Crystal & Case & Theory & Remark & Quadrupole coupling C_Q of ¹⁷O [MHz] \\
\hline
InGaZnO4 (amorphous, low density, 5.53 g/cm³) & O atom (bonded to 4 Zn; to 5 Zn without the defect; 3.47 Å from the defect) at an O vacancy (charge +2; the missing O was bonded to 1 In, 1 Ga and 1 Zn; nearest metals Ga at 1.8 Å, Zn at 1.8 Å, In at 2.2 Å, Zn at 2.8 Å and Zn at 3.3 Å) & LAK on r2SCAN geometries & such values missed their lab check; a learned potential made the glass & 3.20 \\